## HfTa5W6 (C2/m, #12), neutral tantalum vacancy (site 2 of 3), 24-atom simulation cell
r²SCAN results
density of states within about 0.4 eV of the Fermi level: 0.898 states/eV per atom